Crystal & Space group & Method & Calculated least direct gap [eV] \\
\hline
HgAu2Se2 & #12 & r²SCAN+rVV10 & 1.56 \\
TlBa2TaO6 & #87 & HSE06 & 3.97 \\
LiCa2VN3 & C2/m & HSE06 & 1.82 \\
NaLiFe2Te4 & I-42m & HSE06 & 1.28 \\
Sr3NiScO6 & #15 & r²SCAN+U & 0.92 \\
Sc3SbI6 & #174 & HSE06 & 1.13 \\
CsK2H3 & #71 & HSE06 & 3.88 \\
Rb2B2S3O13 & #5 & r2SCAN & 6.72 \\